Calculated properties

When Au1 Mn2 S4 (Fd-3m, No. 227) is calculated with r²SCAN with spin–orbit coupling, the spin-only saturation magnetization μ₀M_s is 0.62 T.
We ran r²SCAN with spin–orbit coupling on MnNi12Ge3 (P4/mmm) and found that its spin-only saturation magnetization μ₀M_s is 0.48 T.
We ran r²SCAN with spin–orbit coupling on Mo1 Ta1 Ti2 (F-43m, No. 216) and found that its spin-only saturation magnetization μ₀M_s is 0.38 T.
We ran r²SCAN with spin–orbit coupling on Ni1 O6 Sb1 Sr2 (I4/m, No. 87) and found that its spin-only saturation magnetization μ₀M_s is 0.10 T.